formula & symmetry & functional & result \\
\hline
Fe2Sn & Pnma & r2SCAN meta-GGA & n(Fe 3d) per atom summed over filled states 6.8; DOS-weighted average of E − E_F over occupied Fe 3d states -2.84 eV; n(Sn 5s) per atom summed over filled states 1.5; DOS-weighted average of E − E_F over occupied Sn 5s states -8.35 eV; n(Sn 5p) per atom summed over filled states 3.1; DOS-weighted average of E − E_F over occupied Sn 5p states -4.16 eV \\
CaMg2N2 & P-3m1, no. 164 & r2SCAN meta-GGA & first-order pressure coefficient of the electronic gap 59.9 meV/GPa; calculated volume deformation potential of the band gap a_V -6.60 eV; calculated derivative of the smallest direct gap with respect to ln V -6.60 eV; hydrostatic bulk modulus 110 GPa \\
Ho2Te5 & Cmcm, no. 63 & r²SCAN+rVV10 & mean Bader atomic volume of holmium 17.0 Å³; mean Bader atomic volume of tellurium 33.9 Å³ \\
Ba6Pd3Au & P2_1/m, no. 11 & r2SCAN meta-GGA & volume 38.6 Å^3/atom \\
CuZrF6 & P-1 & r²SCAN shifted to the HSE06 gap & zero-frequency electronic refractive index 1.46; high-frequency dielectric constant 2.14; n at 589 nm 1.47; birefringence Δn at long wavelengths 0.027; 589 nm birefringence 0.028; Abbe number 82 \\
Sc8P3S4 & C2/m, no. 12 & r2SCAN meta-GGA & ħω_p 2.99 eV; Fermi velocity v_F (rms) 4.02 ×10⁵ m/s; ρλ 24.6 ×10⁻¹⁶ Ω m²; smallest intraband plasma frequency 2.83 eV; maximum Drude plasma frequency 3.19 eV; resistivity × MFP along the best axis 22.2 ×10⁻¹⁶ Ω m² \\
ScPtZn2 & Pmmn, no. 59 & r2SCAN meta-GGA & unscreened Drude plasma frequency ħω_p 4.40 eV; lowest unscreened intraband plasma energy over electric-field directions 3.84 eV; lowest plasmon energy 14.31 eV; opaque-surface solar absorptance α_sol 46 %; luminous transmittance T_lum for a 10 nm thin film 21 %; width of the hyperbolic frequency range 0.01 eV \\
Sc4AuC2Bi & P-6m2, no. 187 & r2SCAN meta-GGA & unscreened Drude plasma frequency ħω_p 3.86 eV; lowest unscreened intraband plasma energy over electric-field directions 1.05 eV; lowest plasmon energy 12.93 eV; opaque-surface solar absorptance α_sol 49 %; luminous transmittance T_lum for a 10 nm thin film 28 %; width of the hyperbolic frequency range 0.02 eV \\
Pd3BiSb2 & Cmcm, no. 63 & r2SCAN meta-GGA & ⟨q_Bader⟩(Pd) -0.41 e; ⟨q_Bader⟩(Bi) 0.45 e; ⟨q_Bader⟩(Sb) 0.39 e \\
K2CdGe2O6 & C222_1, no. 20 & r2SCAN meta-GGA & volume 16.7 Å^3/atom \\
AgNi2O4 & R-3m, no. 166 & r²SCAN+U & magnetisation μ_0M 0.15 T; spin polarization at the Fermi level 100 % \\
Li2Mn2Cl7 & C2/m & r²SCAN+U+rVV10 & size of the Mn NMR quadrupolar coupling C_Q 26.7 MHz; highest NQR transition frequency for Mn 7.27 MHz \\